When trimethylgallium adsorbed on clean IrO2(110) (not dissociated, surface concentration 0.83E14 cm-2) is calculated with r2SCAN+rVV10 (remark: distant slab atoms move, so it may depend on the cell's size; the thin slab distorts; at best metastable, as a reacted form is lower in r2SCAN+rVV10), the shortest bond from adsorbate C to surface Ir is 2.42 Å, the shortest bond from adsorbate H to surface Ir is 1.94 Å, the largest change in C-H bond length on adsorption is 0.040 Å and the largest change in Ga-C bond length on adsorption is -0.024 Å.